MoSSe (P-6m2)
functional: HSE06@PBE
calculated Eg^dir: 1.907 eV

PtSe2, free-standing 2D crystal, under an in-plane biaxial strain of -1.5%
functional: PET-MAD-S 1.6 (machine-learned potential)
lowest zone-center optical phonon frequency (negative if imaginary): 161.1 cm-1

NaLiTaNbO6 (R3), biaxially strained by -1.5% in the (11-20) plane
functional: HSE06@PBE
calculated Eg^dir: 5.054 eV

Ba2YCu3O8 (P4/mmm), biaxially strained by -1% in the (001) plane
functional: SevenNet-l3i5 (machine-learned potential)
volume per atom: 12.7 Å3/atom

Pd
functional: vdW-DF-cx
calculated band gap: 0.00 eV
lab value: band gap 0 eV (a metal, no gap)

SrSc2PbO6 (P4/mmm)
functional: WC
calculated band gap: 0.00 eV

CoNiSi4 (C2/m), +6.75% shear strain between [010] and [001]
functional: DFT-PBEsol
electronic DOS in a window of about ±0.4 eV centered on the Fermi energy: 0.189 states/eV per atom
elastic strain energy: 16.23 meV atom⁻¹
tangential stress: 6.032 GPa

LuF3 (P-3m1)
functional: DFT (LDA)
volume per atom: 13.2 Å3/atom